Computed values

Formula	Space group	System	Method	Remark	Result
Be3Nb2Si	#69	H in an interstitial position	LAK	-	binding energy of one added H atom 0.03 eV; volume that one added H atom takes up 1.0 Å³; change of the cell's net moment with one H atom added 0.00 μB
Ge2Zr	#63	H in an interstitial position	PBEsol	-	binding energy of one added H atom -0.87 eV; volume that one added H atom takes up 4.2 Å³; change of the cell's net moment with one H atom added 0.00 μB
MgNd2O6Ti	#14	H in an interstitial position	r²SCAN	in a cell of 20 atoms	binding energy of one added H atom -2.06 eV; volume that one added H atom takes up 7.8 Å³
Mg4N4Zr	#2	H in an interstitial position	r²SCAN	may include the filling of a band	binding energy of one added H atom -0.86 eV
Nb2Te3	C2/m	interstitial H	r2SCAN+rVV10	-	binding energy of one added H atom -0.03 eV; volume that one added H atom takes up 3.3 Å³; change of the cell's net moment with one H atom added 0.00 μB
Ti7SiN8	Fm-3m	interstitial H	r²SCAN	-	binding energy of one added H atom -1.60 eV; volume that one added H atom takes up 4.7 Å³; change of the cell's net moment with one H atom added 0.00 μB
AlC3Zr4	#194	H in an interstitial position	r²SCAN	-	binding energy of one added H atom 0.48 eV; volume that one added H atom takes up -1.2 Å³; change of the cell's net moment with one H atom added 0.00 μB
GaGe3Ni2	#20	H in an interstitial position	r²SCAN	-	binding energy of one added H atom -0.95 eV; volume that one added H atom takes up 7.1 Å³; change of the cell's net moment with one H atom added 0.00 μB
CaGd4O7	#2	H in an interstitial position	r²SCAN	-	binding energy of one added H atom -2.01 eV; volume that one added H atom takes up 0.5 Å³; change of the cell's net moment with one H atom added -1 μB
CaPdZn	#62	H in an interstitial position	BEEF-vdW	-	binding energy of one added H atom -0.13 eV; volume that one added H atom takes up 3.7 Å³; change of the cell's net moment with one H atom added 0.00 μB
Fe3MnSi4	#146	H in an interstitial position	r²SCAN	-	binding energy of one added H atom -0.60 eV; volume that one added H atom takes up 1.4 Å³; change of the cell's net moment with one H atom added -1.06 μB; net moment lost on adding one H atom 1.06 μB
B2 RhZn	-	H in an interstitial position	r²SCAN	-	binding energy of one added H atom -0.14 eV; volume that one added H atom takes up 3.2 Å³; change of the cell's net moment with one H atom added 0.00 μB
TbTiP	P4/nmm	interstitial H	r²SCAN	4f moments left out	binding energy of one added H atom 0.97 eV; volume that one added H atom takes up 2.8 Å³; change of the cell's net moment with one H atom added -0.71 μB
CHf4N	#109	H in an interstitial position	r²SCAN	-	binding energy of one added H atom 0.62 eV; volume that one added H atom takes up -0.3 Å³; change of the cell's net moment with one H atom added 0.00 μB
GePtY2	#11	H in an interstitial position	r²SCAN	-	binding energy of one added H atom 0.24 eV; volume that one added H atom takes up -0.7 Å³; change of the cell's net moment with one H atom added 0.00 μB
Cs2Sr3Cl8	C2/m	interstitial H	r2SCAN+rVV10	-	binding energy of one added H atom -2.17 eV; volume that one added H atom takes up -0.1 Å³; change of the cell's net moment with one H atom added 1 μB